| formula | symmetry | functional | result |
|---|---|---|---|
| Cd(BF₄)I | C2/m, monoclinic | HSE06 | calculated min. direct gap 4.37 eV; bandgap calculated with spin–orbit coupling (SOC) 4.06 eV; calculated minimum vertical band gap in the presence of SOC 4.17 eV |
| SrAu4Zn6 | P-6m2 | r2SCAN | N_4d(E_F) of Sr in states/(eV·Sr atom) 0.72; N_5d(E_F) of Au in states/(eV·Au atom) 0.070; N_3d(E_F) of Zn in states/(eV·Zn atom) 0.007 |